Simulation summary

r2SCAN with HSE06 band edges gives Na in an interstitial position in tetragonal HfO2 (dopant-favourable growth limit, μ_Na − μ_Na(elemental) = -0.12 eV) (remark: a lower state may be missing; not checked against measurements) a formation energy at the VBM for charge state +1 of -1.42 eV and a midgap formation energy of 1.76 eV.

r2SCAN with HSE06 band edges gives Be incorporated on the Si sublattice in α-quartz SiO2 in P3221 (dopant-favourable growth limit, (Δμ_Be, Δμ_Si) = (-4.91, -6.86) eV with respect to the elements) (remark: an unsure finite-size correction; not checked against measurements) a formation energy at the VBM for charge state -2 of 10.74 eV.

r2SCAN with HSE06 band edges gives Co incorporated on the Mg sublattice in MgAl2O4 spinel (dopant-favourable growth limit, (Δμ_Co, Δμ_Mg) = (0, -3.64) eV with respect to the elements) (remark: not checked against measurements) a formation energy at the VBM for charge state +2 of -3.31 eV, a formation energy at the VBM for charge state +1 of -2.33 eV, a formation energy at the VBM for charge state 0 of -0.01 eV, a formation energy at the VBM for charge state -1 of 6.46 eV and a midgap formation energy of -0.01 eV.

r2SCAN with HSE06 band edges + a polaron self-interaction correction gives Ba incorporated on the Zr sublattice in orthorhombic zirconium oxide (ZrO2) in Pca21 (dopant-favourable growth limit, (Δμ_Ba, Δμ_Zr) = (-5.69, -8.99) eV with respect to the elements) (remark: not converged with the cell's size; not checked against measurements) a formation energy at the VBM for charge state -1 of 6.53 eV.

r2SCAN with HSE06 band edges gives Pb on Ga's site in alpha-Ga2O3 in R-3c (in the growth that favours it most, with chemical potentials relative to the elements of -1.47 eV for Pb and -3.53 eV for Ga) (remark: not checked against measurements) a formation energy at the VBM for charge state +1 of -0.86 eV, a formation energy at the VBM for charge state 0 of 2.72 eV, a formation energy at the VBM for charge state -1 of 6.35 eV and a midgap formation energy of 1.46 eV.

r2SCAN with HSE06 band edges gives Zn incorporated on the Al sublattice in rhombohedral AlF3 (dopant-favourable growth limit, (Δμ_Zn, Δμ_Al) = (-5.62, -12.23) eV with respect to the elements) (remark: not checked against measurements) a formation energy at the VBM for charge state -1 of 4.55 eV and a midgap formation energy of -0.70 eV.

r2SCAN with HSE06 band edges gives C incorporated on the O sublattice in monoclinic hafnium zirconium oxide (HfZrO4) in P21 (ordered alloy structure, 2a position with a local environment of 2 Zr, 2 Hf and 4 O at distances averaging 2.38 Å, growth conditions minimizing the defect formation energy, μ − μ(element) = 0 eV for C and -4.62 eV for O) (remark: an unsure finite-size correction; not checked against measurements) a formation energy at the VBM for charge state +6 of -11.18 eV and a formation energy at the VBM for charge state +5 of -8.35 eV.

r2SCAN+rVV10 with HSE06 band edges gives C incorporated on the S sublattice in 1T-HfS2 in P-3m1 (dopant-favourable growth limit, (Δμ_C, Δμ_S) = (0, -1.57) eV with respect to the elements) (remark: not checked against measurements) a formation energy at the VBM for charge state +2 of 2.55 eV, a formation energy at the VBM for charge state +1 of 3.12 eV, a formation energy at the VBM for charge state 0 of 3.91 eV, a formation energy at the VBM for charge state -1 of 4.58 eV, a formation energy at the VBM for charge state -2 of 5.30 eV and a midgap formation energy of 3.44 eV.